Calculated properties

triclinic HfZrO4(110) [baddeleyite (110)] covered by monoclinic ZrO2(110) | r²SCAN+rVV10 | work of interfacial separation: 3.50 J/m2 | shortest interatomic distance across the interface: 2.05 angstrom | interface dipole potential: -0.0397 eV